DFT results

We ran r2SCAN on hexagonal Au3 Mg1(30-31) (P6_3/mmc) and found that its E_vac − EF is 4.65 eV.

We ran our DFT code (r2SCAN) on CuAlO2:Mg,Ag ([Mg] = 10^20.3 cm⁻³, [Ag] = 10^16 cm⁻³) grown at 1100 °C (anion share 1, Cu share 0.9) and found that its log10 of the free hole concentration p in cm⁻³ is 19.46, its log10 of the compensating charge concentration in cm⁻³ is 14.6 and its dopant supersaturation is -0.563 eV.

We ran VASP (PBEsol with hybrid band edges) on arsenic-doped ZnTe with a dopant concentration of 10^17.6 cm⁻³, grown at 500 °C and anion share 0.1 and found that its log10 of the free hole concentration p in cm⁻³ is 17.50, its acceptor energy level is 0.0495 eV, its log10 of the compensating charge concentration in cm⁻³ is 14.88 and its dopant supersaturation is -0.217 eV.

We ran PySCF (B3LYP, small basis) on BCl3 (temp. 100°C) and found that its energy of the transition state on the oxide is 0.41 eV, its ΔE of reaction on oxide is -0.56 eV and its base-10 logarithm of the selectivity for oxide is -3.69.

When InAlSe2 (I4/mcm) is calculated with HSE06, the computed VBM–CBM gap is 0.19 eV.

We ran r2SCAN+rVV10 on enargite-type Cu3PS4 and found that its formation enthalpy is -0.38 eV/atom.

When the (210) surface of MoNiSi (Pnma) is calculated with PET-MAD, on a structure that it relaxed and DFT didn't, the C adsorption energy from a machine-learned potential (structure relaxed with the same potential) is 1.83 eV, the O adsorption energy from a machine-learned potential (structure relaxed with the same potential) is -0.89 eV and the adsorption energy of C relative to that of O from a machine-learned potential (structures relaxed with the same potential) is 2.72 eV.

When tetragonal Lu2 N3 O1 Y2(100) (P4/mmm) is calculated with PBE, the specific surface energy is 1.07 J/m^2.

When the (102) surface of SrNiN (P42/mmc) is calculated with r2SCAN, the specific surface energy is 1.16 J/m^2.

When the (110) surface of Mg3Pd2Au2 (I4/mmm) is calculated with r2SCAN, the specific surface energy is 1.02 J/m^2.

When Ga3InAs2Sb2 on InAs at −0.5% strain, cation first is calculated with PBEsol, the barrier layer strain (absolute value) is 1.11 %.

We ran r2SCAN+rVV10 on Cd3(OH)6·2H2O (P2/m) and found that its total magnetic moment per atom is 0.00 μB per atom.

When tetragonal Ba2 Ir1 P4 Rh3 (P-4m2) is calculated with r2SCAN, the mass density is 7.52 g cm⁻³, the decomposition energy (negative if stable) is 3 meV/atom, the cohesive energy per atom is 5.18 eV/atom and the density of states at the Fermi energy is 0.57 per eV per atom.

We ran r2SCAN on Co2ZnGe (Fm-3m) and found that its formation enthalpy is -0.03 eV/atom.

We ran r2SCAN+rVV10 on PbSnTe2 (P4/nmm) and found that its cell volume per atom is 33.0 A^3/atom.

When rhombohedral As2 Sn2 Sr1 (R-3m) is calculated with r2SCAN+rVV10, the formation enthalpy is -0.66 eV/atom.

When hexagonal N2 Sc1 Ta1(10-12) (P6_3/mmc) is calculated with PBE, the specific surface energy is 2.26 J/m^2.

We ran r2SCAN on tetragonal N1 O1 P1 (I-4m2) and found that its stabilisation energy of the self-trapped hole relative to the delocalised hole is 0.54 eV and its position of the hole polaron level relative to the valence band edge is 1.51 eV.

We ran band alignment in G0W0 (on r2SCAN's bands) on the (001) surface of InCrO4Cl (P4/n) and found that its quasiparticle ionisation energy (IE) from G_0W_0 is 9.75 eV and its one-shot GW electron affinity at the most stable facet is 5.16 eV.

When KLi3SiO4 (P1) is calculated with r2SCAN, the cell volume per atom is 10.9 A^3/atom.

When a H interstitial defect in rhombohedral Ag1 Ca3 Ni8 (R-3m) is calculated with r2SCAN, the Eb of one added H atom is 0.59 eV, the excess volume of the cell with one added H atom over the pristine cell is 2.5 Å^3 and the change in total magnetic moment of the cell on adding one H atom is -0.42 μB.

When HfMoS (P4/nmm) is calculated with r2SCAN+rVV10, the mass density is 9.74 g cm⁻³, the decomposition energy (negative if stable) is 146 meV/atom, the cohesive energy per atom is 6.27 eV/atom and the density of states at the Fermi energy is 0.29 per eV per atom.

We ran r2SCAN on Ba2IrTaO6 (Fm-3m) and found that its shear modulus is 97 GPa and its modulus of elasticity in tension is 247 GPa.

When tetragonal Al3 Li1 Ru2 (P4/mmm) is calculated with r2SCAN+rVV10, the cell volume per atom is 13.7 A^3/atom.

We ran r2SCAN on hexagonal Ga3 Ge2 Ir1 Sc3 (P-62m) and found that its total magnetic moment per atom is 0.00 μB per atom.

We ran r2SCAN on triclinic As1 In1 O6 Ti1 (P-1) and found that its mass density is 4.84 g cm⁻³, its decomposition energy (negative if stable) is 72 meV/atom and its cohesive energy per atom is 5.10 eV/atom.

We ran r2SCAN+rVV10 on tetragonal La2 Sb1(001) (I4/mmm) and found that its specific surface energy is 0.80 J/m^2.

When HfO2: the (−111) surface of monoclinic HfO2 with 1 C, 2 F and 3 H added, structure 5a018b is calculated with r2SCAN, the relative energy (starting structure = 0) is -6.83 eV.

We ran VASP (PBEsol with hybrid band edges) on GaSb, doped with 10^18.2 cm⁻³ Zn, grown at 400 °C with anion share 0.4 and 10^−3 bar of hydrogen, annealed at 350 °C (remark: in holes, at the solubility limit) and found that its base-10 logarithm of the doping limit per cm³ is 19.90.

When tetragonal Be3 K2 S4 (P-4m2) is calculated with HSE06, the computed Eg^dir is 3.35 eV.

When a 0.92 µm, 1×10¹⁵ cm⁻³ doped GaP layer is calculated with PBEsol, the energy relative to the constituent binaries is 0.0 meV/atom.

When the Pt3Pd/Ir(111) system at a strain of +0.8% and a temperature of 90 °C is calculated with RPBE energies in a Boltzmann average over cells with 0 to 3 CO, the CO* coverage is 0.25 ML.